First-principles data

reduced-density amorphous SiO2, one Ne atom, at one cell's bottleneck, centred 2.95 Å from the nearest atom of the undisturbed glass, closest contact Ne to O 2.96 Å by r2SCAN on r2SCAN+rVV10 geometries (remark: not checked against measurements; the glass is a bond-switching model; the top is approximate, as no saddle converged) => energy barrier for permeation from the gas phase to the highest saddle point on the most favourable path through the glass -0.03 eV, E_TS − E_min for diffusion (TS: highest point of the easiest path through the glass, min: lowest-energy site) 0.02 eV
amorphous Si3N4, surface groups: 4.3 NH2/nm² + 4.3 NH/nm², reaction N-H* + BuCCH → N-(BuCCH·H)* (BuCCH = 1-hexyne), 1.16 nm² cell, gas at 10 Pa by transition-state theory on ωB97M-V//r2SCAN+rVV10 (remark: r2SCAN+rVV10 missed its lab check on sticking probabilities; its edge-sharing tetrahedra may be unusually reactive; one patch of a glass that a learned potential made; the slab has a lower form; with estimated vibrations) => log₁₀ of the net reaction rate per surface site (s⁻¹) at 150 °C, side reactions ignored -15.5, log₁₀ of the net reaction rate per surface site (s⁻¹) at 250 °C, side reactions ignored -12.8, log₁₀ of the net reaction rate per surface site (s⁻¹) at 350 °C, side reactions ignored -11.0, log₁₀ of the net reaction rate per surface site (s⁻¹) at 450 °C, side reactions ignored -9.7
Si(001)-(2×1):H surface, gain peak (mostly the antisymmetric B-H stretch of BH2 bonded to Ge and Si) in the infrared difference spectrum (after less before, reacting groups only, field normal to the surface, 20 cm-1 line width) of the step BH3(g) + H* → BH2* + H2(g) (at a surface Ge atom next to Si), 2.4 nm² cell by r2SCAN+rVV10 (remark: the product may have lower forms) => harmonic vibrational wavenumber ν̃ 2661 cm^-1
NF3/AlN(0001) with NH2 and NH3 on the top-layer Al atoms in a 3:1 ratio, coverage 1.00 per nm², intact by RPBE-D3//r2SCAN+rVV10 (remark: not checked against measurements; the slab has an unscreened polarization field) => adsorption energy (negative if bound) -0.11 eV
Mo (space group Im-3m), random distribution of interstitial nitrogen, 12.0 per 100 lattice sites, atoms at rest, averaged over directions by r2SCAN + Kubo-Greenwood on PBEsol geometries (remark: not checked against measurements) => residual electrical resistivity 61.0 μΩ·cm, specific residual resistivity of the defects ρ_0/c 5.1 μΩ cm per % of sites
electron-attachment-induced OH loss from gas-phase H2SO4 giving SO2(OH)⁻, parent molecule: sulfuric acid by B2GP-PLYP-D3(BJ)//ωB97X-D3(BJ) (remark: not checked against measurements) => thermochemical threshold E_th(0 K) 0.53 eV
a-HfO2 slab with 6.7 surface OH per nm², reaction O-H* + Ru(tmm)(CO)3 → O-Ru(CO)3(tmm·H)* (Ru(tmm)(CO)3 = tricarbonyl(trimethylenemethane)ruthenium) at a full inhibitor layer of trimethoxy(propyl)silane (bound by Si(nPr)(OMe)3 + H* → SiC5H13O2* + CH4O; 2.5 per nm²), 1.19 nm² cell, gas at 10 Pa by transition-state theory on r2SCAN+rVV10 (remark: not checked against measurements; from a constrained structure, not a true saddle; one patch of a glass that a learned potential made; with estimated vibrations) => log10 of the attempt frequency for reaction from the adsorbed state in s⁻¹ at 250 °C 11.9, log10[k(250 °C)/s⁻¹] for the adsorbed precursor state reacting -23.6
RP-type layered perovskite Sr3Ti2O7, (001) film at +2% biaxial strain, space group Cmc21 by GGA-PBEsol (remark: not checked against measurements; functionals give different space groups) => strain energy relative to the unstrained cell 97.3 meV per formula unit, mean in-plane stress σ_∥ (tension positive) 4.3 GPa
wurtzite GaN (space group P63mc), interstitial W, in the lowest form on its migration path by GGA-PBEsol (remark: the supercell may bias an open shell's anisotropy; not checked against measurements) => minimum eigenvalue of the elastic dipole tensor P(q = +3), electron chemical potential at the VBM (positive for a defect that expands the host) 16.7 eV, elastic dipole tensor, middle principal component, q = +3, E_F at VBM, positive if the defect expands the lattice 30.0 eV, highest principal component of the elastic dipole tensor, P_max (charge state +3, Fermi level at the valence band maximum, positive for expansion of the host) 30.8 eV
amorphous InGaZnO_x (In/Ga/Zn molar ratio 2/1/2), O atom (bonded to 1 In and 3 Zn; 3.00 Å from the defect) at interstitial H (charge -1; as H on metal; nearest metals In at 1.8 Å, Zn at 1.8 Å, In at 3.0 Å, Zn at 3.1 Å and Zn at 3.2 Å) by r²SCAN (remark: not checked against measurements; a learned potential made the glass; usually not the lowest form at this charge; without the cell's charged background, about 0.2 eV higher per unit of positive charge; with the core hole its sign may differ) => O 1s binding energy shift in the initial-state approximation, relative to the O mean in the pristine film -0.41 eV, change in the atom's initial-state O 1s binding energy on introducing the defect -0.21 eV
4H-SiC, As-N pair (As(Si)–N(C)), 4H polytype, charge 0, on the Si site with 4 C at 1.88 to 1.89 Å and the C site with 4 Si at 1.88 to 1.90 Å by r²SCAN => mean QTAIM charge q(C) of 2 atoms 3.7 Å from the centre of the defect -2.73 e, mean QTAIM charge q(Si) of 2 atoms 4.2 Å from the centre of the defect 2.73 e
Be-doped rock-salt MgO (1 Be replacing Mg in 16 formula units), stress-free, space group R3m, pseudocubic axes a ≤ b ≤ c, single domain at 0 K and fixed strain by LDA (remark: the same calculation in r2SCAN+rVV10 missed its lab check; r2SCAN+rVV10 misses the rise in permittivity seen in real (Be,Mg)O films) => average static dielectric constant 9.96, static dielectric tensor component ε_aa 9.96, static permittivity ε_b 9.96, c-axis static dielectric constant 9.96
NbSi2 (space group P6_222), freestanding 0.45-nm-diameter nanowire oriented along the [10-10] direction, 9 atoms per repeat, as Nb3Si6 by PBEsol on rescaled r2SCAN geometries (remark: this method missed its lab check on elements' work functions; partly reconstructed from the ideal cut) => work function 4.56 eV
the gas-phase dissociative ionization e⁻ + Ir(allyl)(CO) → Ir(CO)⁺ + allyl + 2 e⁻ by B2GP-PLYP-D3(BJ)//ωB97X-D3(BJ) (remark: not checked against measurements) => thermochemical threshold E_th(0 K) 11.90 eV
*H2O + *I → *HI + *OH on the mixed Al/Ni-terminated NiAl(110) surface by optB88-vdW//rev-vdW-DF2 (remark: not checked against measurements) => reaction energy for separately adsorbed reactants and products 0.94 eV
chlorine loss from Al(CH3CH(CH2)CH3)3Cl* to give Al(CH3CH(CH2)CH3)3* and Cl* on aluminum-terminated θ-CuAl2(001) by rev-vdW-DF2 (remark: this method missed its lab check; no saddle was found on the path) => ΔE_max of the proposed path vs. adsorbed reactant 0.51 eV
amorphous In-Ga-Zn oxide (In:Ga:Zn = 3:1:2), Zn atom (bonded to 4 O at 1.93 to 2.12 Å), defect-free, quenched sample 5 by LAK on r2SCAN geometries (remark: such values missed their lab check; a learned potential made the glass) => ⁶⁷Zn quadrupole coupling constant (C_Q) -22.2 MHz
InF3 (01-12), reaction In(C2H5)3* → In vacancy + In(C2H5)3(g) at a top In atom (originally bonded to 6 F), 1.17 nm² cell by HSE06-D3(BJ)//r2SCAN+rVV10 (remark: not checked against measurements; a ligand is more a radical than an anion; a state may be metastable; electrons also move or pair; its electronic state is in doubt) => etch product desorption energy 0.49 eV
reaction 13 CoSi2(s) + Co(acac)2(g) → 14 CoSi(s) + 2 SiO2(s) + 10 SiC(s) + 7 H2(g), acac: acetylacetonate by optB88-vdW//rev-vdW-DF2 (remark: this method missed its lab check, putting depositions too far uphill) => electronic reaction energy ΔE_r -13.88 eV, reaction free energy at 200 °C with each gas at 1 bar -17.47 eV, reaction free energy at 300 °C with each gas at 1 bar -17.92 eV, reaction free energy at 400 °C with each gas at 1 bar -18.35 eV
Si(001)-(2×1):H with one Sn atom in the nearest like top-layer position not directly bonded to the reaction site, which is itself not part of the H coverage, reaction SiHCl3(g) → SiHCl2* + Cl* (dissociative adsorption) at the two atoms of one dimer (bare Si and bare Si), 2.36 nm² cell by r2SCAN+rVV10 => d(Si–Si) at the TS (bond formed) 3.10 Å, d(Cl–Si) at the TS (bond formed) 2.42 Å, TS bond length of the Si–Cl bond that is cleaved 2.16 Å, ν_i(TS), lower bound 100 cm^-1
GaP, gallium–phosphorus divacancy (Vac(Ga)–Vac(P)), charge -1, spin 1/2, about Cs symmetry, nucleus: Ga with 4 P at 2.36 to 2.38 Å, 3.73 Å from the atom with the most spin, mean of 2 alike by DD-PBE0 on HSE06 geometries (remark: this charge is never the stable one) => spin-up minus spin-down electron count in the atom's Voronoi cell 0.009 electrons
amorphous InGaZnO_x (In/Ga/Zn molar ratio 3/1/1), In atom (bonded to 6 O; 2.61 Å from the defect) at interstitial H (charge -1; as a hydroxyl; nearest metals In at 2.5 Å, In at 2.6 Å, In at 2.7 Å, Zn at 2.8 Å and In at 2.8 Å) by LAK on r2SCAN geometries (remark: such values missed their lab check, which had only other elements; a learned potential made the glass; metals trap two of the electrons, and in HSE06 such forms are almost never as stable as charge +1; includes a lasting rearrangement of the glass) => indium-115 quadrupolar coupling C_Q 214 MHz
cyclo[CH2CH2CH2CH2CH] adsorbed on Al-terminated γ-TiAl(110) by rev-vdW-DF2 (remark: this method missed its lab check) => E_f (vs. CH4(g), H2(g)) 3.84 eV
gas-phase ion-pair formation e⁻ + TeH(SiMe3) → Te(SiMe3)⁺ + H⁻ + e⁻ by ωB97M-V//ωB97X-D3(BJ) (remark: not checked against measurements) => thermochemical threshold E_th(0 K) 9.87 eV